Calculated properties

Calculations on an arsenic vacancy in AsGa (charge 0, spin 1/2, about Cs symmetry, nucleus: As with 4 Ga at 2.45 to 2.49 Å, 2.49 Å from the atom with the most spin) with hybrid DFT (HSE06) (remark: this charge is never the stable one) yield a quadrupole coupling constant e²qQ/h of ⁷⁵As of 22.7 MHz, a quadrupole asymmetry parameter of 0.28, a spin-up minus spin-down electron count in the atom's Voronoi cell of 0.050 electrons, a s-orbital spin population in the atom's PAW sphere of 0.005 electrons, a p-orbital spin population in the atom's PAW sphere of 0.019 electrons and a d-orbital spin population in the atom's PAW sphere of 0.002 electrons.